Simulation summary

Task: estimate the LAK on r2SCAN geometries result for an O atom (bonded to 3 In and 1 Ga; 2.77 Å from the defect) at interstitial H (charge -1; as H on metal; nearest metals Zn at 1.6 Å, In at 2.3 Å, In at 2.6 Å, Zn at 3.7 Å and Ga at 3.7 Å) in amorphous InGaZnO_x (In/Ga/Zn molar ratio 3/1/1) (remark: such values missed their lab check; a learned potential made the glass; usually not the lowest form at this charge; includes a lasting rearrangement of the glass).
Answer: ¹⁷O quadrupolar coupling constant C_Q -1.57 MHz

Task: estimate the LAK with a full core hole on r2SCAN geometries result for an O atom (neighbours Ga at 1.81 Å (which has 4 O), Zn at 1.92 Å (5 O), Zn at 1.94 Å (4 O)) in amorphous InGaZnO_x (In/Ga/Zn molar ratio 1/3/6) (undefected host, quenched structure no. 6, broadening width 1 eV, energies corrected to reproduce the experimental peak in ZnO) (remark: such values missed their lab check; a learned potential made the glass).
Answer: O K-edge XANES onset energy at σ = 0.25 Mb 532.12 eV, O K-edge XAS centroid (528–548 eV) 538.69 eV, position of the 1st of 3 absorption peaks at the O K edge 534.8 eV, O K-edge absorption peak energy (2nd of 3 peaks) 536.9 eV and O K-edge absorption peak energy (3rd of 3 peaks) 542.9 eV

Q: What does HSE06 hybrid DFT give for the (Mg_Si + S_C) complex in 4H-silicon carbide (4H polytype, charge +1, spin 1/2, on the quasi-cubic site of C and the quasi-cubic site of Si, about C1 symmetry, nucleus: Si with 4 C at 1.85 to 1.89 Å, 1.85 Å from the atom with the most spin)?
A: The integrated spin magnetization in the atom's Voronoi volume is 0.003 electrons, the s-projected spin magnetization within the atom's PAW sphere is -0.003 electrons, the site-projected net spin of p character (PAW sphere) is -0.004 electrons and the d contribution to the site's PAW-sphere spin magnetisation is 0.010 electrons.

Q: What does PBEsol on rescaled r2SCAN geometries give for the Cu-S complex formed by replacing two Ru atoms with one Cu and one S in ruthenium (Ru) [P6_3/mmc] (96-site cell, d_pair = 3.42 Å, site-to-site distance 3.79 Å, 4 host neighbors in common) (remark: the same calculation in r2SCAN missed its lab check on indium's pairs in Cu and Ag)?
A: The E_bind (> 0 attractive, < 0 repulsive) is 0.065 eV.